orthorhombic antimony trisulfide (100)/tetragonal bismuth oxybromide (001) by r2SCAN+rVV10 → work of separation (WoS) 0.205 J/m2, smallest cross-interface atomic separation 3.48 Å, interface dipole -0.101 eV
P213 PtAl(100) on Im-3m W(100) by r2SCAN+rVV10 → work of separation (WoS) 4.17 J/m2, smallest cross-interface atomic separation 2.55 Å, contact potential difference (CPD) 0.262 eV
tetragonal tantalum dioxide (100) on a cubic strontium chloride (111) substrate by r2SCAN+rVV10 with HSE06 band edges (remark: this method failed a lab check: a barrier's change between two metals on one substrate) → Ec − EF at the interface 2.34 eV, EF − Ev at the interface 4.31 eV
SrCu2O2(1 0 3) surface (I4_1/amd) by r²SCAN → surface energy σ 0.91 J/m2
MoSSe on WTeSe by r2SCAN+rVV10 → binding energy Eb 17.6 meV Å⁻², interfacial distance 3.54 Å, interface dipole -0.00967 eV
P6/mmm HfB2(0001) on Fm-3m Cs2GeF6(111) by r2SCAN+rVV10 (remark: this method failed a lab check: work of separation) → work of separation (WoS) 1.61 J/m2
molybdenum diselenide/zirconium diselenide vdW heterojunction by r2SCAN+rVV10 with HSE06 band edges → ΔEc (MoSe2 relative to ZrSe2) 1.05 eV
orthorhombic silicon diselenide (010)/orthorhombic strontium zirconate (010) by r2SCAN+rVV10 with HSE06 band edges → ΔEv (SiSe2 relative to SrZrO3) -0.176 eV, ΔEc (SiSe2 relative to SrZrO3) -2.82 eV
hexagonal ZrNi3(10-11)/rhombohedral boron subarsenide (01-12) by r2SCAN+rVV10 (remark: this method failed a lab check: work of separation) → work of separation (WoS) 4.14 J/m2
orthorhombic palladium monogermanide (101)/body-centered cubic vanadium(111) by r2SCAN+rVV10 → work of separation (WoS) 4.29 J/m2, smallest cross-interface atomic separation 2.49 Å, contact potential difference (CPD) 0.987 eV
palladium monogermanide contact on SiGe(100) by r²SCAN → interfacial energy σ 0.938 J/m2
HfSeS/MoSi2N4 vdW heterojunction by HSE06 with r2SCAN's spin-orbit shift → calculated energy gap of MoSi2N4 2.40 eV, calculated energy gap of HfSeS 1.41 eV